DFT results

[DFT-r2SCAN] TiMn2Co [F-43m]: states at the Fermi level per eV per atom of its element (Ti 3d) = 0.56, states at the Fermi level per eV per atom of its element (Mn 3d) = 0.40, states at the Fermi level per eV per atom of its element (Co 3d) = 0.22
[r²SCAN+U+rVV10] Cu₂K₃Cl₆ [Immm]: energy of formation = -1.56 eV/atom
[DFT-r2SCAN] Cr₂GeVS₆ [R3]: mean electron mass = 0.93 m_e
[DFT-r2SCAN] Zr₅Te [C2/m]: interband ε2 (3 eV) = 14, interband ε2 (5 eV) = 8.9
[DFT-r2SCAN] InTa₄ [C2/m]: resistivity times mean free path along worst axis = 18.1 ×10⁻¹⁶ Ω m²
[r²SCAN+rVV10] SnDy₃Na₃Se₈ [R3̄m]: hole mass (in the ab plane) = 0.55 m_e, hole mass (along c) = 4.9 m_e
[r²SCAN+rVV10] C18H17Cl2NO5 [P1]: shear modulus = 5.4 GPa, Young's modulus = 14.0 GPa, Poisson ratio = 0.30, density = 1.53 g/cm³, hydrostatic bulk modulus = 11.5 GPa, universal anisotropy index = 1.0
[DFT-r2SCAN] AlTi₂O [P6₃/mmc]: electrons per atom (filled shells, Ti 3d) = 2.8, band centre from the Fermi level (filled shells, Ti 3d) = -1.83 eV, electrons per atom (filled shells, Al 3p) = 2.3, band centre from the Fermi level (filled shells, Al 3p) = -3.05 eV, electrons per atom (filled shells, O 2p) = 4.9, band centre from the Fermi level (filled shells, O 2p) = -7.23 eV
[DFT-r2SCAN] CuNi₄La₂Sb₃ [P4̄m2]: quadrupole coupling size (Cu) = 14.8 MHz, highest NQR line (Cu) = 7.39 MHz
[DFT-r2SCAN] Mg2NiAuN [P4/mmm]: mean Bader basin volume (Mg) = 5.3 Å³, mean Bader basin volume (Ni) = 13.6 Å³, mean Bader basin volume (Au) = 30.6 Å³, mean Bader basin volume (N) = 13.8 Å³
[r²SCAN+rVV10] InPbLiBr₄ [P2₁/m]: field gradient Vzz (Li) = -0.023 ×10²¹ V/m², field gradient's asymmetry (Li) = 0.20, quadrupole coupling size (Li) = 0.022 MHz, highest NQR line (Li) = 0.011 MHz, field gradient Vzz (Pb) = 14.0 ×10²¹ V/m², field gradient's asymmetry (Pb) = 0.55
[DFT-r2SCAN] YNiBC [P4/nmm]: computed band gap = 0.00 eV; vs measured: band gap = 0 eV (a metal, no gap)
[r²SCAN+rVV10] C₆H₁₀N₂Na₂O₁₀S₂Zn [P2₁/c]: bulk over shear modulus = 2.01, longitudinal sound speed = 4.68 km/s, transverse sound speed = 2.56 km/s, mean sound speed = 2.85 km/s, Debye temperature = 393 K, minimum lattice thermal conductivity = 1.2 W/(m K)
[DFT-r2SCAN] SnMgLi₂Cl₆ [R3]: hole mass (in the ab plane) = 5.3 m_e, hole mass (along c) = 5.1 m_e
[r²SCAN+rVV10] Bi₂In₆Ir [Amm2]: nearest neighbours (Ir–In) = 2.76 Å, nearest neighbours (In–Bi) = 3.02 Å
[DFT-r2SCAN] Y5Ga3 [P4/ncc]: magnetisation = 0.036 T, spin polarisation at Fermi level = -7 %